Experimentally, ScN (Fm-3m) has a smallest direct gap of 2.1 eV (rock-salt). rock-salt scandium(III) nitride was studied in HSE06 hybrid DFT (remark: doubtful: the step to a band edge, which was taken from another method's bands, may not hold here), where its calculated smallest direct gap equals 2.027 eV.
An ultrathin sheet of ordered Mg0.5Cd0.5Cl2 (+2% uniaxial strain in its plane, at right angles to a shortest lattice vector) was studied in PET-OMAD-S+D3(BJ) (machine-learned potential) (remark: without LO-TO splitting), where its top optical phonon equals 325 cm⁻¹.